DFT results

Within GGA-PBEsol, Cu₂MgSr [R3m, #160] (with the lattice vectors of SrMgZn₂) is found to have a density of electronic states g(E) within roughly 0.2 eV on either side of the Fermi level of 0.497 states/eV per atom, an average Fermi velocity of 6.198 10⁵ m/s, a direction-averaged Drude plasma frequency of 5.106 eV, a Drude ħω_p (ab-plane component) of 5.683 eV, a direction-averaged ρλ of 14.34 10⁻¹⁶ Ω m² and a ρλ perpendicular to the c-axis of 12.18 10⁻¹⁶ Ω m².

α-SnO [P4/nmm] (-2% uniaxial strain along [110]) was studied in r2SCAN+D3(BJ), where its density of electronic states g(E) within roughly 0.2 eV on either side of the Fermi level equals 0.037 states/eV per atom, its elastic strain energy equals 4.217 meV/atom and its σ_uniaxial (tensile > 0) equals -3.951 GPa.